First-principles data

- the reaction CH3NH* → CH3* + NH* on Pt(111): rev-vdW-DF2 (remark: not checked against measurements) reaction energy with each species adsorbed separately -0.23 eV
- reaction Hf(CH3O)(MeCp)2(CH3)(NH3)* → Hf(CH3O)(MeCp)2(NH3)* + CH3* on Hf/N-terminated HfN(100): optB88-vdW//rev-vdW-DF2 (remark: this method puts whole depositions too far uphill) reaction energy with each species adsorbed separately 0.35 eV
- the reaction Ti(CH3)Cl3* + SiCl3* → Ti(CH3)Cl2* + SiCl4* on Si/Ti-terminated Ti5Si3(0001): r2SCAN+rVV10//rev-vdW-DF2 (remark: this method puts whole depositions too far uphill; run without spin, with rev-vdW-DF2's change with spin added; the program warned about an electronic state) reaction energy with each species adsorbed separately 0.64 eV
- CH₃OH* dissociation to CH₃O* and H* on the Ru(101̄5) surface with 1.8 preadsorbed EtCp ligands per nm², in-plane cell area 1.69 nm²: RPBE//rev-vdW-DF2 (remark: not checked against measurements) reaction energy with each species adsorbed separately -0.97 eV
- hydroxylated (0001) surface of hexagonal La₂O₃ with 10.0 OH groups per nm², reaction OH* + AcOH → OAc* + H2O (surface group's replacement), A = 1.20 nm² per surface cell: rev-vdW-DF2//r2SCAN+rVV10 (remark: not checked against measurements; the product isn't quite the equation's) overall reaction energy, from separated reactants to separated products -0.71 eV, reaction energy excluding product desorption (separated reactants to adsorbed products) -1.12 eV, desorption energy of the gaseous product 0.41 eV
- N₂H₄* decomposition to NH₂NH* and H* on the (321) face of molybdenum carrying 1.8 acetylacetonate groups per square nanometer, 1.67 nm² cell, acac: acetylacetonate: RPBE//rev-vdW-DF2 (remark: not checked against measurements; the layer has a lower arrangement that the search missed) reaction energy with each species adsorbed separately -0.61 eV
- bare β-Si3N4(10-10), etch step HCl(g) → Cl (on 1 Si) + H (on 1 N) (HCl splitting its H-Cl bond, starting over Si and N), 1.32 nm² cell: RPBE//r2SCAN+rVV10 (remark: not checked against measurements) product energy relative to the separated reactants -3.61 eV
- HfSiO₄ with an amorphous structure, reaction Si-O + CH3OH → Si-OCH3 + H-O of one molecule with one Si-O bond, one typical site, d(Si–O) = 1.63 Å, ∠Si–O–Hf = 137°, attacked Si coordination 4 O, leaving O coordination 1 Si + 1 Hf: PBE0-D3(BJ) on r2SCAN+rVV10 geometries (remark: the same calculation in r2SCAN+rVV10 missed its lab check on reaction energies; a learned potential made the glass; other bonds change too; the search is unsure in glasses with a metal; the attacked bond doesn't fully break) E(product) − E(empty glass) − E(free molecule) 0.78 eV